Calculated properties

Task: estimate the PBE result for monoclinic Sc2B2S5O (space group C2, No. 5).
Answer: polycrystalline longitudinal sound velocity 6.380 km s⁻¹, aggregate shear-wave velocity VS 3.275 km s⁻¹ and θD from the mean sound velocity 419.7 K

Task: estimate the PBEsol result for tetragonal CsScBrCl2 (space group P4/mmm, No. 123).
Answer: V/N 27.6 A^3/atom